Computed values

At the rev-vdW-DF2 level, orthorhombic InB3N2P2 in Pmm2 (biaxial ε∥ = +3%, (010) plane) shows a median energy of optical transitions of 1.850 eV, an E_strained − E_unstrained of 40.00 meV per atom and a mean biaxial stress (tension positive) of 14.25 GPa.

According to rev-vdW-DF2, beta-gallium selenide has a median energy of optical transitions of 4.313 eV.

According to r2SCAN, monoclinic YLuC3N6 in Cm has a median energy of optical transitions of 7.315 eV.

According to r2SCAN, monoclinic Bi2InO4F in C2/m has a median energy of optical transitions of 6.764 eV.